Simulation summary

Formula & Symmetry & Theory & Result \\
\hline
tetragonal BaO₈Ta₅ & P4/m, #83 & DFT-r2SCAN & electrons per atom (filled shells, Ba 5p) 5.9; band centre from the Fermi level (filled shells, Ba 5p) -13.93 eV; electrons per atom (filled shells, Ta 5d) 3.2; band centre from the Fermi level (filled shells, Ta 5d) -4.14 eV; electrons per atom (filled shells, O 2p) 4.9; band centre from the Fermi level (filled shells, O 2p) -6.05 eV \\
monoclinic CoGe₂Hf₂ & C2/m, #12 & DFT-r2SCAN & electrons per atom (filled shells, Hf 5d) 3.1; band centre from the Fermi level (filled shells, Hf 5d) -2.51 eV; electrons per atom (filled shells, Co 3d) 8.0; band centre from the Fermi level (filled shells, Co 3d) -1.78 eV; electrons per atom (filled shells, Ge 4s) 1.3; band centre from the Fermi level (filled shells, Ge 4s) -9.50 eV \\
monoclinic Ag₃Mg₂Zn₄ & C2/m, #12 & DFT-r2SCAN & electrons per atom (filled shells, Ag 4d) 9.9; band centre from the Fermi level (filled shells, Ag 4d) -5.63 eV; electrons per atom (filled shells, Zn 3d) 10; band centre from the Fermi level (filled shells, Zn 3d) -7.87 eV \\
Sr2PdAu & P21/m & DFT-r2SCAN & electrons per atom (filled shells, Pd 4d) 9.7; band centre from the Fermi level (filled shells, Pd 4d) -2.52 eV; electrons per atom (filled shells, Au 5d) 9.8; band centre from the Fermi level (filled shells, Au 5d) -4.79 eV \\
hexagonal Au₇Mg₁₂Sr₂ & P6̄, #174 & DFT-r2SCAN & electrons per atom (filled shells, Au 5d) 9.8; band centre from the Fermi level (filled shells, Au 5d) -5.08 eV \\
monoclinic KN₃O₁₁U & C2/c, #15 & DFT-r2SCAN & electrons per atom (filled shells, K 3p) 6.0; band centre from the valence band top (filled shells, K 3p) -10.52 eV; electrons per atom (filled shells, U 6d) 1.7; band centre from the valence band top (filled shells, U 6d) -3.24 eV; electrons per atom (filled shells, U 5f) 2.6; band centre from the valence band top (filled shells, U 5f) -1.29 eV \\
monoclinic BaF₂MnO₄P & P2₁/c, #14 & r2SCAN+U & electrons per atom (filled shells, O 2p) 5.1; band centre from the valence band top (filled shells, O 2p) -3.17 eV; electrons per atom (filled shells, F 2p) 5.7; band centre from the valence band top (filled shells, F 2p) -4.02 eV \\
triclinic C₁₅H₁₃AgN₈O₃ & P1̄, #2 & r2SCAN+rVV10 & electrons per atom (filled shells, Ag 4d) 9.9; band centre from the valence band top (filled shells, Ag 4d) -1.24 eV; electrons per atom (filled shells, C 2p) 2.8; band centre from the valence band top (filled shells, C 2p) -5.29 eV; electrons per atom (filled shells, O 2p) 4.5; band centre from the valence band top (filled shells, O 2p) -3.25 eV \\
monoclinic CoLa₂O₆Pt & P2₁/c, #14 & r2SCAN+U & electrons per atom (filled shells, Pt 5d) 7.6; band centre from the valence band top (filled shells, Pt 5d) -3.75 eV; electrons per atom (filled shells, O 2p) 4.9; band centre from the valence band top (filled shells, O 2p) -3.14 eV \\
orthorhombic BiS₄Sr₂ & Pbam, #55 & r2SCAN+rVV10 & electrons per atom (filled shells, Bi 6s) 1.8; band centre from the Fermi level (filled shells, Bi 6s) -10.43 eV; electrons per atom (filled shells, Bi 6p) 2.2; electrons per atom (filled shells, S 3p) 5.0; band centre from the Fermi level (filled shells, S 3p) -1.89 eV \\
hexagonal IrSc₃Si₂Y₃ & P6̄2m, #189 & DFT-r2SCAN & electrons per atom (filled shells, Si 3p) 3.4; band centre from the Fermi level (filled shells, Si 3p) -2.27 eV \\
YZrFe4Si4 & P4/mmm & DFT-r2SCAN & electrons per atom (filled shells, Si 3p) 3.2; band centre from the Fermi level (filled shells, Si 3p) -3.85 eV \\
rhombohedral BaPdZn₂ & R3̄m, #166 & DFT-r2SCAN & electrons per atom (filled shells, Ba 5p) 6.0; band centre from the Fermi level (filled shells, Ba 5p) -14.33 eV; electrons per atom (filled shells, Pd 4d) 9.6; band centre from the Fermi level (filled shells, Pd 4d) -3.09 eV; electrons per atom (filled shells, Zn 3d) 10; band centre from the Fermi level (filled shells, Zn 3d) -7.50 eV \\
YPdTl & P-62m & DFT-r2SCAN & electrons per atom (filled shells, Y 4d) 1.9; band centre from the Fermi level (filled shells, Y 4d) -2.29 eV; electrons per atom (filled shells, Pd 4d) 9.3; band centre from the Fermi level (filled shells, Pd 4d) -3.19 eV; electrons per atom (filled shells, Tl 6s) 1.3; band centre from the Fermi level (filled shells, Tl 6s) -7.01 eV \\
Ti5Rh4Pd & Pmmm & DFT-r2SCAN & electrons per atom (filled shells, Ti 3d) 2.8; band centre from the Fermi level (filled shells, Ti 3d) -2.39 eV; electrons per atom (filled shells, Rh 4d) 8.3; band centre from the Fermi level (filled shells, Rh 4d) -3.43 eV; electrons per atom (filled shells, Pd 4d) 9.2; band centre from the Fermi level (filled shells, Pd 4d) -3.79 eV \\
filled skutterudite BaFe₄P₁₂ & - & DFT-r2SCAN & electrons per atom (filled shells, Ba 5p) 5.9; band centre from the Fermi level (filled shells, Ba 5p) -12.47 eV; electrons per atom (filled shells, Fe 3d) 7.0; band centre from the Fermi level (filled shells, Fe 3d) -1.47 eV; electrons per atom (filled shells, P 3p) 3.5; band centre from the Fermi level (filled shells, P 3p) -3.90 eV \\
tetragonal LaRh₂Sn₂ & P4/nmm, #129 & DFT-r2SCAN & electrons per atom (filled shells, La 5d) 2.0; band centre from the Fermi level (filled shells, La 5d) -2.34 eV; electrons per atom (filled shells, La 4f) 0.2; band centre from the Fermi level (filled shells, La 4f) -1.64 eV; electrons per atom (filled shells, Rh 4d) 8.5; band centre from the Fermi level (filled shells, Rh 4d) -2.43 eV \\
ScNiZn4 & C2/m & DFT-r2SCAN & electrons per atom (filled shells, Sc 3d) 2.1; band centre from the Fermi level (filled shells, Sc 3d) -1.94 eV; electrons per atom (filled shells, Ni 3d) 9.0; band centre from the Fermi level (filled shells, Ni 3d) -1.98 eV; electrons per atom (filled shells, Zn 3d) 10; band centre from the Fermi level (filled shells, Zn 3d) -7.54 eV \\
monoclinic C₇H₁₀N₂ & P2₁/c, #14 & r2SCAN+rVV10 & electrons per atom (filled shells, C 2p) 2.8; band centre from the valence band top (filled shells, C 2p) -5.31 eV; electrons per atom (filled shells, H 1s) 0.6; band centre from the valence band top (filled shells, H 1s) -6.47 eV; electrons per atom (filled shells, N 2p) 4.1; band centre from the valence band top (filled shells, N 2p) -5.80 eV \\
orthorhombic HoIS & Pmmn, #59 & r2SCAN+rVV10 & electrons per atom (filled shells, Ho 5d) 1.8; electrons per atom (filled shells, S 3p) 4.7; band centre from the valence band top (filled shells, S 3p) -1.98 eV; electrons per atom (filled shells, I 5p) 5.3; band centre from the valence band top (filled shells, I 5p) -1.22 eV \\
hexagonal C₂GaInTi₄ & P6̄m2, #187 & DFT-r2SCAN & electrons per atom (filled shells, Ga 4s) 1.3; band centre from the Fermi level (filled shells, Ga 4s) -5.81 eV; electrons per atom (filled shells, Ga 4p) 2.3; band centre from the Fermi level (filled shells, Ga 4p) -2.38 eV; electrons per atom (filled shells, C 2p) 3.4; band centre from the Fermi level (filled shells, C 2p) -3.46 eV \\
orthorhombic Fe₂In₃Sr & Cmcm, #63 & DFT-r2SCAN & electrons per atom (filled shells, Fe 3d) 6.7; band centre from the Fermi level (filled shells, Fe 3d) -2.61 eV; electrons per atom (filled shells, In 5s) 1.2; band centre from the Fermi level (filled shells, In 5s) -6.01 eV; electrons per atom (filled shells, In 5p) 2.6; band centre from the Fermi level (filled shells, In 5p) -2.79 eV \\
Nb4NiAs & P4/mcc & DFT-r2SCAN & electrons per atom (filled shells, Nb 4d) 4.3; band centre from the Fermi level (filled shells, Nb 4d) -2.19 eV; electrons per atom (filled shells, Ni 3d) 8.7; band centre from the Fermi level (filled shells, Ni 3d) -2.89 eV; electrons per atom (filled shells, As 4s) 1.4; band centre from the Fermi level (filled shells, As 4s) -12.64 eV \\
TiPd7Cu4 & P-3m1 & DFT-r2SCAN & electrons per atom (filled shells, Ti 3d) 2.7; band centre from the Fermi level (filled shells, Ti 3d) -3.05 eV; electrons per atom (filled shells, Pd 4d) 9.4; band centre from the Fermi level (filled shells, Pd 4d) -2.88 eV; electrons per atom (filled shells, Cu 3d) 9.8; band centre from the Fermi level (filled shells, Cu 3d) -2.29 eV \\